- SiO₂ on strained Si₀.₅Ge₀.₅(001), lattice-matched in-plane to Si, Si dangling bond (backed by two Si and one Ge, a centre of the Pb family) near the interface, 0.9 Å into the Si0.5Ge0.5 from interface 1, total charge 0, reaction: Si• + NH3 → Si-NH2 + H: r²SCAN (remark: one path at one site in one model; the bonds that change differ from those named; the released atom ends up bonded, not free; may include a change elsewhere in the stack; the products have a lower arrangement; only H's modes are counted; not checked against measurements) ZPE(TS) − ZPE(initial state), H isotope -0.213 eV, ΔZPE of the forward barrier for D -0.151 eV, ΔZPE of the reverse barrier with hydrogen -0.089 eV, ΔZPE‡_rev (D) -0.063 eV, ZPE correction to the reaction energy (H) -0.125 eV, ZPE(final state) − ZPE(initial state), D isotope -0.088 eV
- threefold-coordinated Ge atom with one dangling bond and three Ge neighbours, near the interface between GeO₂ and Ge(001), 0.9 Å into the Ge from interface 1, total charge 0, reaction: Ge• + HCl → Ge-Cl + H: r²SCAN (remark: one path at one site in one model; an end point may not be fully relaxed; may include a change elsewhere in the stack; only H's modes are counted; not checked against measurements) ZPE(TS) − ZPE(initial state), H isotope -0.177 eV, ΔZPE of the forward barrier for D -0.125 eV, ΔZPE of the reverse barrier with hydrogen -0.004 eV, ΔZPE‡_rev (D) -0.003 eV, ZPE correction to the reaction energy (H) -0.173 eV, ZPE(final state) − ZPE(initial state), D isotope -0.123 eV
- silicon dangling bond with three oxygen back bonds near the interface between SiO₂ and Si(001) (model 3), 3.6 Å into the amorphous SiO2 from interface 2, total charge 0, reaction: Si-H + H2O → Si-OH + H2: r²SCAN (remark: one path at one site in one model; only H's modes are counted; not checked against measurements) ZPE(TS) − ZPE(initial state), H isotope -0.149 eV, ΔZPE of the forward barrier for D -0.106 eV, ΔZPE of the reverse barrier with hydrogen 0.044 eV, ΔZPE‡_rev (D) 0.031 eV, ZPE correction to the reaction energy (H) -0.193 eV, ZPE(final state) − ZPE(initial state), D isotope -0.137 eV
- N dangling bond (backed by three Ga) near the interface of SiO₂ on the polar faces of GaN, 0.9 Å into the GaN from interface 2, the N face, (000-1), of GaN against SiO2, total charge 0, reaction: N-H → bare N + H on a nearby anion: r²SCAN (remark: one path at one site in one model; the products have a lower arrangement; only H's modes are counted, with one too many at the saddle; not checked against measurements) ZPE(TS) − ZPE(initial state), H isotope -0.113 eV, ΔZPE of the forward barrier for D -0.080 eV, ΔZPE of the reverse barrier with hydrogen -0.089 eV, ΔZPE‡_rev (D) -0.063 eV, ZPE correction to the reaction energy (H) -0.025 eV, ZPE(final state) − ZPE(initial state), D isotope -0.018 eV
- SiO₂ on strained Si₀.₇₅Ge₀.₂₅(001), lattice-matched in-plane to Si, Si dangling bond (backed by two Si and one Ge, a model of the Pb1 centre) near the interface, 1.0 Å into the Si0.75Ge0.25 from interface 1, total charge 0, reaction: Si-Cl + H2O → Si-OH + HCl: r²SCAN (remark: one path at one site in one model; an end point may not be fully relaxed; only H's modes are counted, with one too many at the saddle; not checked against measurements) ZPE(TS) − ZPE(initial state), H isotope 0.003 eV, ΔZPE of the forward barrier for D 0.002 eV, ΔZPE of the reverse barrier with hydrogen 0.108 eV, ΔZPE‡_rev (D) 0.076 eV, ZPE correction to the reaction energy (H) -0.105 eV, ZPE(final state) − ZPE(initial state), D isotope -0.074 eV
- model 2 of the a-HfO₂/a-SiO₂ interface with a nearby oxygen vacancy, 5.4 Å into the amorphous HfO2 from interface 1, total charge 0, reaction: among the atoms of the O vacancy + H2, a step that breaks Hf-H, Hf-H, Hf-H and Hf-O and forms Hf-H, Hf-H, Hf-O, Hf-H and Hf-O: r²SCAN (remark: one path at one site in one model; a more direct path may be much lower; only H's modes are counted, with one too many at the saddle; not checked against measurements) ZPE(TS) − ZPE(initial state), H isotope -0.002 eV, ΔZPE of the forward barrier for D -0.002 eV, ΔZPE of the reverse barrier with hydrogen -0.011 eV, ΔZPE‡_rev (D) -0.008 eV, ZPE correction to the reaction energy (H) 0.009 eV, ZPE(final state) − ZPE(initial state), D isotope 0.006 eV
- a Ge dangling bond (backed by two Si and one Ge) near the interface of SiO2 on relaxed Si0.25Ge0.75(001), 0.9 Å into the Si0.25Ge0.75 from interface 1, total charge 0, reaction: Ge-H → H in one of that atom's back bonds: r²SCAN (remark: one path at one site in one model; the products have a lower arrangement; only H's modes are counted, with one too many at the saddle; the same calculation in HSE06 missed its lab check) ZPE(TS) − ZPE(initial state), H isotope -0.035 eV, ΔZPE of the forward barrier for D -0.025 eV, ΔZPE of the reverse barrier with hydrogen 0.000 eV, ΔZPE‡_rev (D) 0.000 eV, ZPE correction to the reaction energy (H) -0.036 eV, ZPE(final state) − ZPE(initial state), D isotope -0.025 eV
- near-interface N dangling bond back-bonded to two Ga and one Al for Si₃N₄ on polar Al₀.₂₅Ga₀.₇₅N faces, 0.9 Å into the Al0.25Ga0.75N from interface 2, the N face, (000-1), of Al0.25Ga0.75N against Si3N4, total charge +1, reaction: N-H + H on an anion → bare N + H2: r²SCAN (remark: one path at one site in one model; only H's modes are counted; not checked against measurements) ZPE(TS) − ZPE(initial state), H isotope -0.298 eV, ΔZPE of the forward barrier for D -0.211 eV, ΔZPE of the reverse barrier with hydrogen -0.037 eV, ΔZPE‡_rev (D) -0.026 eV, ZPE correction to the reaction energy (H) -0.261 eV, ZPE(final state) − ZPE(initial state), D isotope -0.185 eV
- Si dangling bond backed by two Si and one Ge near the interface of the HfO₂/SiO₂ stack on Si₀.₇₅Ge₀.₂₅(001) strained to Si, 0.4 Å into the Si0.75Ge0.25 from interface 1, the upper (001) face of Si0.75Ge0.25 against SiO2, total charge 0, reaction: Si-H + HF → Si-F + H2: r²SCAN (remark: one path at one site in one model; only H's modes are counted; not checked against measurements) ZPE(TS) − ZPE(initial state), H isotope -0.107 eV, ΔZPE of the forward barrier for D -0.075 eV, ΔZPE of the reverse barrier with hydrogen -0.021 eV, ΔZPE‡_rev (D) -0.015 eV, ZPE correction to the reaction energy (H) -0.086 eV, ZPE(final state) − ZPE(initial state), D isotope -0.061 eV
- normal Al-O bond in the near-interface region of SiO₂ on the polar faces of Al₀.₂₅Ga₀.₇₅N, 0.1 Å into the amorphous SiO2 from interface 1, the metal face, (0001), of Al0.25Ga0.75N against SiO2, total charge 0, reaction: Al-O + H2O → Al-OH + H-O: r²SCAN (remark: one path at one site in one model; may include a change elsewhere in the stack; only H's modes are counted, with one too many at the saddle; not checked against measurements) ZPE(TS) − ZPE(initial state), H isotope -0.024 eV, ΔZPE of the forward barrier for D -0.017 eV, ΔZPE of the reverse barrier with hydrogen -0.018 eV, ΔZPE‡_rev (D) -0.013 eV, ZPE correction to the reaction energy (H) -0.005 eV, ZPE(final state) − ZPE(initial state), D isotope -0.004 eV